Calculated properties

1. TiMoTe4 in No. 12: r2SCAN density of states within about 0.4 eV of the Fermi level 0.628 states/eV per atom